| Crystal | Space group | Functional | Net magnetic moment [μB per atom] |
|---|---|---|---|
| Li2Mn(SO4)2·2H2O | P21/c, No. 14 | r²SCAN+U+rVV10 | 0.0 |
| Rb3V2Cl2F5 | I4/mmm, No. 139 | r²SCAN+U | 0.0 |
| ScFeRh14 | P4/mmm | r2SCAN | 0.0 |
| Ba5Ga6 | P63/mcm, No. 193 | r2SCAN | 0.2 |
| AgNi2I6 | P-31m | r²SCAN+U+rVV10 | 0.0 |
| NiBSe3 | C2/m, No. 12 | r²SCAN+rVV10 | 0.0 |
| Sr2NiRuO6 | P4/mnc, No. 128 | r²SCAN+U | 0.4 |
| NaCoH2BP2O9 | P21/c | r²SCAN+U | 0.2 |
| TlCu2MnCl8 | P-1, No. 2 | r²SCAN+U+rVV10 | 0.0 |
| FePdPt | C2/c, No. 15 | r2SCAN | 1.3 |
| ilvaite (CaFe3Si2O8(OH)) | Pnma, No. 62 | r²SCAN+U | 0.0 |
| K2CuF4 | Cmce, No. 64 | r²SCAN+U | 0.1 |